| compound | method | minimum Mo-P distance from the central atom to a ligand [angstrom] | longest Mo–P coordination distance at the Mo center [angstrom] | IAO atomic charge at the Mo centre [e] | central-atom Mo charge from Bader charge analysis [e] |
|---|---|---|---|---|---|
| gaseous Mo(PF3)5 | PBE0-D3(BJ) | 2.231 | 2.344 | -0.55 | 0.61 |